Sc2Se3 (R-3) / LDA / formation energy from the elements -1.7 eV atom⁻¹
ordered W0.5Mo0.5Pt (Pmmm, #47) / PET-OMAD-S (machine-learned potential) / formation energy from the elements -0.3 eV atom⁻¹
Cs3AgMoWO8 (P3m1) / LDA (remark: doubtful: it includes the strain energy of another functional's geometry) / formation energy from the elements -2.1 eV atom⁻¹
V-Pd compound VPd5 (Cmmm, #65) / rev-vdW-DF2 (remark: doubtful: it includes the strain energy of another functional's geometry) / formation energy from the elements -0.2 eV atom⁻¹